{"compound": "HfTiN2", "space_group": "Pmmm", "system": "S substituting for N (next to 2 Hf and 4 Ti), under +0.5% of biaxial strain in the (100) plane ({110} on the underlying cubic axes), 1 in 16", "method": "PBEsol", "mean density of states in a window of roughly ±0.4 eV centred on EF [states/eV per atom]": 0.373}
{"compound": "TiNbGeSi3(100) surface", "space_group": "C2, monoclinic", "system": "6.3 Å slab", "method": "PBE", "vacuum work function [eV]": 4.36}
{"compound": "VW2", "space_group": "Fmmm, orthorhombic", "method": "PET-OMAD-S (machine-learned potential)", "frequency of the lowest Γ-point optical mode (negative values denote imaginary frequencies) [cm^-1]": 115.5}
{"compound": "Pd2Ni3(110) surface", "space_group": "I4/mmm, tetragonal", "system": "7.6 Å slab", "method": "PBE", "net magnetization [μB per atom]": 0.59}
{"compound": "wurtzite SiC(10-10) surface", "system": "H-passivated thin film, t = 13.3 Å", "method": "LDA", "E_vac − E_CBM [eV]": 2.66}
{"compound": "MgCdSnGeO6", "space_group": "R3, rhombohedral", "method": "MACE-MPA-0 (machine-learned potential)", "C44 [GPa]": 79.10, "frequency of the highest optical mode at Γ in the computed cell [cm^-1]": 674.8, "mixing enthalpy with respect to R3 Cd2SnGeO6 and R3 Mg2SnGeO6 [meV atom⁻¹]": 11.11, "Poisson's ratio from the Hill-averaged bulk and shear moduli": 0.289, "polycrystalline longitudinal elastic wave velocity vl [km/s]": 6.702, "transverse elastic wave velocity in the polycrystal [km/s]": 3.653}
{"compound": "Ge3Si2C", "space_group": "P3m1, trigonal", "system": "point defect Vac_C (q = 0), 24-site supercell, all Δμ = 0 relative to the elemental phases", "method": "PBEsol", "formation energy E_f [eV]": -2.29}
{"compound": "HfGeO4", "space_group": "Cmmm, orthorhombic", "method": "LDA", "frequency of the lowest Γ-point optical mode (negative values denote imaginary frequencies) [cm^-1]": 122.6}